Formula & Symmetry & Case & Functional & Remark & Result \\
\hline
O16Ti5V3 & P1 & - & DFT (r2SCAN) & - & largest atomic spin magnetic moment 0.822 μB; mixing enthalpy with respect to Pbca TiO2 and Pbca VO2 12.57 meV per atom \\
FeCo8 & C2/m & - & DFT (r2SCAN) & - & mean density of states in a window of roughly ±0.4 eV centred on E_F 0.721 states/eV per atom; near-E_F spin polarization -65.33 %; largest atomic spin magnetic moment 2.939 μB \\
Cu4Ge3SnSr2 & P-4m2 & neutral copper on the tin site (Cu_Sn), periodic cell with 40 atoms & DFT (r2SCAN) & - & mean density of states in a window of roughly ±0.4 eV centred on E_F 0.395 states/eV per atom \\
tin(II) selenide (SnSe) & I4/mmm & (110) face, film thickness 12.1 Å & DFT (PBEsol) & - & mean density of states in a window of roughly ±0.2 eV centred on E_F 0.130 states/eV per atom \\
PdTi5 & P4/mmm & neutral titanium on the palladium site (Ti_Pd), Ti-rich limit, 24-atom supercell & DFT (r2SCAN) & - & formation energy 1.1 eV \\
B2Pt3 & R-3c & (10-10) face, film thickness 6.8 Å & MGGAC & - & work function Φ 5.2 eV \\
Pb4SnSTe4 & C2/m & - & DFT (r2SCAN) & - & cell length a 7.826 Å; lattice parameter b 4.519 Å; c 18.61 Å \\
Mg6CoSn2 & P-62m & Au substituting for Mg (13-fold site), 1 in 18 & HSE03 & - & mean density of states in a window of roughly ±0.4 eV centred on E_F 0.299 states/eV per atom \\
CoIrZnZr & F-43m & manganese atom occupying an iridium lattice site (Mn_Ir), 1 of 8 replaced & DFT (PBEsol) & - & mean density of states in a window of roughly ±0.4 eV centred on E_F 0.484 states/eV per atom; near-E_F spin polarization -19.02 %; M_tot per cell 1.575 μB; largest atomic spin magnetic moment 1.723 μB \\
Fe2Na2OSe2 & I4/mmm & (100) face, film thickness 4.0 Å & hybrid DFT (HSE06) & - & valence band maximum below the vacuum level 4.2 eV \\
Cs2In9Rb & I-4m2 & - & DFT (PBEsol) & - & cell volume per atom 35 Å³/atom \\
N6Zn & C2 & bismuth atom occupying a zinc lattice site (Bi_Zn), 1 of 6 replaced & r2SCAN-L & - & M_tot per cell 1 μB; largest atomic spin magnetic moment 0.407 μB \\
La2Zn3Ge & Pmm2 & Hg substituting for Zn (next to 2 Ge and 1 Zn), 1 in 12 & DFT (r2SCAN) & - & cell length a 4.227 Å; lattice parameter b 4.370 Å; c 7.719 Å; average distance from the dopant site to its 3 nearest neighbors 2.688 Å; relative variation of the volume per atom 1.358 % \\
C4Nb2TaV & R-3m & - & DFT (PBEsol) & - & mean density of states in a window of roughly ±0.4 eV centred on E_F 0.407 states/eV per atom \\
Li2SrSe2 & P-3m1 & neutral Sr interstitial, 30-atom cell & SOGGA & doubtful & M_tot per cell 0.253 μB; largest atomic spin magnetic moment 0.019 μB \\
Al5B2N7 & R3m & Si substituting for B (site 2 of 2), 25% Si & HLE17 & - & computed largest energy gap near the Fermi level 2.337 eV; computed HOMO-LUMO gap 0.000 eV \\
Al5CuIrNi3 & P4mm & - & HISS & - & computed E_g 0.0 eV \\
CdZn4Se3Te2 & Imm2 & (010) surface, 8.4 Å film & mBEEF & doubtful: it includes the strain energy of another functional's geometry & surface energy σ 0.3 J m⁻² \\
Cd3Mg2Se2Te3 & Imm2 & - & HISS & - & computed direct gap E_g,dir 2.225 eV \\
MnRh2Si & Fm-3m & - & DFT (PBEsol) & - & cell volume per atom 13 Å³/atom \\
BNbV & I4/mmm & (001) face, film thickness 19.5 Å & DFT (r2SCAN) & - & work function Φ 3.5 eV \\
BaGa2Ir & R-3m & (11-20) face, film thickness 6.4 Å & DFT (r2SCAN) & - & surface energy σ 1.0 J m⁻² \\
Sn4S4Se3Te & Cm & Bi substituting for Sn (site 3 of 3), 1 in 8 & MS0 & doubtful: it includes the strain energy of another functional's geometry & substitution energy 1.1 eV \\
As2CuTb & P4/nmm & neutral terbium vacancy (V_Tb), 32-atom supercell, elemental reference states & DFT (PBEsol) & - & formation energy 4.7 eV \\